DFT (r2SCAN) gives Zn2SiO4 (space group I-42d) a F_vib(50 K) of 79 meV per atom, a F_vib(100 K) of 77 meV per atom, a F_vib(200 K) of 69 meV per atom, a F_vib(298 K) of 54 meV per atom, a F_vib(600 K) of -26 meV per atom and a F_vib(1000 K) of -186 meV per atom.
DFT (r2SCAN) gives BaPd2S4 (space group P21/m) (at 600 K) an intragrain lattice thermal conductivity along a for a grain size of 100 nm of 1.1 W/m-K, a b-axis κ_ph within one 100 nm crystallite of 1.6 W/m-K and a grain-interior phonon thermal conductivity parallel to c at 100 nm grain size of 0.82 W/m-K.
DFT (r2SCAN) predicts that SnSr2N2 (space group Cmce) has a r.m.s. amplitude of vibration of strontium parallel to the a axis at 298 K of 0.087 Å, a root-mean-square displacement of strontium atoms along b at 298 K of 0.086 Å, an rms thermal displacement of Sr atoms parallel to c at 298 K of 0.090 Å, a r.m.s. amplitude of vibration of tin parallel to the a axis at 298 K of 0.088 Å, a root-mean-square displacement of tin atoms along b at 298 K of 0.077 Å and an rms thermal displacement of Sn atoms parallel to c at 298 K of 0.078 Å.
r2SCAN + SOC predicts that n-type carriers in Cu3AsO4 (space group P-43m) (remark: The undoped crystal's own electrons and holes change the coefficient by 10 μV/K or more up to 10²¹ per cm³ at 300 K, up to 10²¹ at 600 K and up to 10²¹ at 900 K, and the second set's often at heavier doping and lower temperature too. Those values, of which some even have their sign reversed, hang on the overlap, and on giving electrons and holes the same relaxation time. r2SCAN can close a real gap. HSE06 gives these bands a gap of 0.36 eV) has a maximum power factor divided by relaxation time at room temperature of 0.45 ×10¹⁰ W/(m K² s), a maximum power factor divided by relaxation time at 600 K of 2.5 ×10¹⁰ W/(m K² s) and a maximum power factor divided by relaxation time at 900 K of 6.4 ×10¹⁰ W/(m K² s).
r2SCAN + SOC gives hole carriers in Ni3Ti-type Pt3Zr (remark: The undoped crystal's own electrons and holes change the coefficient by 10 μV/K or more up to 10²⁰ per cm³ at 300 K, up to 10²¹ at 600 K and up to 10²¹ at 900 K, and the second set's often at heavier doping and lower temperature too. Those values, of which some even have their sign reversed, hang on the overlap, and on giving electrons and holes the same relaxation time. HSE06 gives these bands no gap) a Seebeck coefficient α for a doping density of 1e+18/cm³ at room temperature of -4 μV K⁻¹, a Seebeck coefficient α for a doping density of 1e+19/cm³ at room temperature of -4 μV K⁻¹, a Seebeck coefficient α for a doping density of 1e+20/cm³ at room temperature of -4 μV K⁻¹ and a Seebeck coefficient α for a doping density of 1e+21/cm³ at room temperature of 0 μV K⁻¹.
r2SCAN + SOC predicts that MgBaAs2 (space group Fmm2) (remark: The undoped crystal's own electrons and holes change the coefficient by 10 μV/K or more up to 10²⁰ per cm³ at 300 K, up to 10²¹ at 600 K and up to 10²¹ at 900 K, and the second set's often at heavier doping and lower temperature too. Those values, of which some even have their sign reversed, hang on the gap, and on giving electrons and holes the same relaxation time. r2SCAN usually makes a gap too narrow. HSE06 gives these bands a gap of 0.12 eV) has a σ_aa/τ at zero doping and T = 300 K of 2.2 ×10¹⁸ per Ω m s, a σ_aa/τ at zero doping and T = 600 K of 4.0 ×10¹⁸ per Ω m s, a σ_aa/τ at zero doping and T = 900 K of 5.9 ×10¹⁸ per Ω m s, a conductivity-to-relaxation-time ratio (undoped, b direction, 300 K) of 0.10 ×10¹⁸ per Ω m s, a conductivity-to-relaxation-time ratio (undoped, b direction, 600 K) of 0.11 ×10¹⁸ per Ω m s and a conductivity-to-relaxation-time ratio (undoped, b direction, 900 K) of 0.14 ×10¹⁸ per Ω m s.
r2SCAN+U and HSE06 predicts that Cr2Sr3O8 (space group P1) has a strongest infrared line wavenumber of 874 1/cm, an absolute infrared intensity of the most intense band of 1541 km/mol, a total intensity of the IR-active modes of 9222 km/mol and a maximum polar-mode LO frequency ω_LO of 965 1/cm.
HSE06 + SOC predicts that n-type carriers in Ba6AsP3 (space group R3) has a maximum power factor divided by relaxation time at room temperature of 2.2 ×10¹⁰ W/(m K² s), a maximum power factor divided by relaxation time at 600 K of 5.8 ×10¹⁰ W/(m K² s) and a maximum power factor divided by relaxation time at 900 K of 10 ×10¹⁰ W/(m K² s).
hybrid DFT (HSE06) gives scheelite-type erbium orthovanadate an electronic contribution to the dielectric constant of 4.35, an index of refraction (n) of 2.09, a double refraction of 0.090, a reflectivity below the band gap of 0.124 and an α_e of 8.67 Å³ per formula unit.
DFT (r2SCAN) gives Mg6GeO8 (space group Fm-3m) a root-mean-square displacement of Mg along one axis at 298 K of 0.066 Å, a root-mean-square displacement of Ge along one axis at 298 K of 0.051 Å and a root-mean-square displacement of O along one axis at 298 K of 0.063 Å.
DFT (r2SCAN) gives Ca5SeS4 (space group C2/m) an energy above the ground-state hull of 6 meV per atom, a crystal binding energy relative to isolated atoms of 4.90 eV/atom and a theoretical density of 2.86 g/cm^3.
HSE06 + SOC gives GaZn2CuTe4 (space group I-42m) an undoped conductivity σ divided by scattering time τ at 900 K of 0.00048 ×10¹⁸ per Ω m s.
DFT (r2SCAN) gives zinc orthovanadate (Zn3V2O8) (space group C2/c) an electronic contribution to the dielectric constant of 4.09, an ionic contribution to the dielectric constant of 6.97, an index of refraction (n) of 2.02, a double refraction of 0.011, a reflectivity below the band gap of 0.115 and an α_e of 19.3 Å³ per formula unit.
r2SCAN+rVV10 gives Bi2RhHo6 (space group P-62m) a root-mean-square displacement of Ho along one axis at 298 K of 0.098 Å, a root-mean-square displacement of Rh along one axis at 298 K of 0.149 Å and a root-mean-square displacement of Bi along one axis at 298 K of 0.087 Å.
DFT (r2SCAN) gives pentavanadium octasulfide (V5S8) (space group C2/m) a centroid of the V-projected phonon DOS of 220 1/cm and a centroid of the S-projected phonon DOS of 272 1/cm.
DFT (r2SCAN) predicts that DyAgSe2 (space group I41md) (remark: has imaginary modes; without LO-TO splitting) has an ω_max(Γ) of 186 1/cm.